Simulation summary

[r2SCAN+rVV10 with HSE06 band edges] Ni(001) on HfO2(001) (baddeleyite structure): electron barrier height = 1.87 eV; vs expt.: Ni on HfO2: Schottky barrier for electrons = 3.4 eV (ALD film on (100) Si, internal photoemission)
[r2SCAN+rVV10] Fm-3m NaBr(100) on Fm-3m SrS(100): work of separation per unit area = 0.718 J/m², d_min (film–substrate) = 2.87 Å, interface dipole (ID) = 0.174 eV
[r2SCAN+rVV10 with HSE06 band edges] hexagonal LaZn5(0001) contact on trigonal SiO2(10-10) (remark: this method failed a lab check: a barrier's change between two metals on one substrate): electron barrier height = 3.08 eV, hole barrier height = 4.79 eV
[HSE06 + spin-orbit coupling] GaAs0.5625Sb0.4375/AlAs on AlAs(001): ΔE_c (second layer relative to the first layer) = -0.0567 eV, ΔE_v (first layer relative to the second layer) = 1.19 eV, calculated energy gap of the first layer = 0.862 eV, calculated energy gap of the second layer = 1.99 eV
[r2SCAN+rVV10] Pnma CoB(210) on Fm-3m Cu(100): work of separation per unit area = 3.44 J/m², d_min (film–substrate) = 2.01 Å, work function of the film minus that of the substrate = 0.822 eV
[r2SCAN+rVV10 with HSE06 band edges] I4/mmm Ca4Bi2O(001) on I4/mmm Ca4Sb2O(001): ΔE_v (film relative to the substrate) = 0.638 eV, ΔE_c (film relative to the substrate) = 0.197 eV
[HSE06 with r2SCAN's spin-orbit shift] ZrSe2/MoTeS van der Waals heterostructure: calculated energy gap of the bottom layer = 1.49 eV, calculated energy gap of the top layer = 1.08 eV
[r²SCAN] Zr3BeB5 (space group Amm2): shear modulus μ = 214 GPa, Young's modulus E = 485 GPa
[r2SCAN+rVV10] film of orthorhombic perovskite SrNbO3(010) on orthorhombic SrHfO3(010) (remark: this method failed a lab check: work of separation): work of separation per unit area = 2.89 J/m²
[r2SCAN+rVV10 with HSE06 band edges] zircon-type ZrSiO4(100)/orthorhombic SrGd2O4(100) (remark: 4f levels left out): ΔE_v (film relative to the substrate) = -1.24 eV, ΔE_c (film relative to the substrate) = 0.161 eV
[HSE06 with r2SCAN's spin-orbit shift] In2Se3-down/GaS van der Waals heterostructure: calculated energy gap of the bottom layer = 3.30 eV, calculated energy gap of the top layer = 1.50 eV
[r2SCAN+rVV10] film of cubic RbI(100) on hexagonal BeO(10-10): work of separation per unit area = 0.270 J/m², d_min (film–substrate) = 3.01 Å, interface dipole (ID) = -0.176 eV
[r2SCAN+rVV10] P41212 Ti5Si4(001) on Fm-3m Rb2O(100): d_min (film–substrate) = 1.76 Å, interface dipole (ID) = 4.07 eV
[r2SCAN+rVV10 with HSE06 band edges] Fm-3m NaF(100) on Pnma CaSc2O4(100), fit 2: ΔE_v (film relative to the substrate) = -3.09 eV, ΔE_c (film relative to the substrate) = 0.550 eV
[r2SCAN+rVV10] film of face-centered cubic Pt(111) on B3 AlSb(111)B, coincidence cell 3: d_min (film–substrate) = 2.42 Å, interface dipole (ID) = 0.828 eV
[r2SCAN+rVV10] film of B1 LiF(100) on cubic Cu3TaSe4(100): d_min (film–substrate) = 1.93 Å
[r2SCAN+rVV10 with HSE06 band edges] rhombohedral CuGaO2(01-12)/tetragonal Sr3SiO5(101): ΔE_v (film relative to the substrate) = 1.03 eV, ΔE_c (film relative to the substrate) = -2.14 eV
[r2SCAN+rVV10 with HSE06 band edges] Pm-3m FeCo(110) on Fm-3m MgO(100), fit 2 (remark: this method failed a lab check: a barrier's change between two metals on one substrate): electron barrier height = 3.32 eV, hole barrier height = 3.37 eV
[r2SCAN+rVV10] C2/c Pd5B2(100) on P42/mnm TiO2(100) (remark: this method failed a lab check: work of separation): work of separation per unit area = 0.968 J/m²
[r2SCAN+rVV10] film of cubic YbHg(110) on B3 AlSb(110): d_min (film–substrate) = 2.76 Å, interface dipole (ID) = -1.02 eV
[r²SCAN] tetragonal Pb3BiGaZrTi2O12 (space group P42mc): formation enthalpy = -2.33 eV per atom
[r2SCAN+rVV10 with HSE06 band edges] orthorhombic BaCeO3(001)/B3 AlSb(110): ΔE_v (film relative to the substrate) = -2.84 eV, ΔE_c (film relative to the substrate) = -0.491 eV
[r2SCAN+rVV10] film of cubic ZrN(100) on tetragonal Ba2Nb5O9(001): work of separation per unit area = 1.43 J/m², d_min (film–substrate) = 2.29 Å, work function of the film minus that of the substrate = -0.942 eV
[r2SCAN+rVV10] C2/c BiVO4(010) on Fm-3m LiCl(100): work of separation per unit area = 0.687 J/m², d_min (film–substrate) = 2.02 Å, interface dipole (ID) = 0.121 eV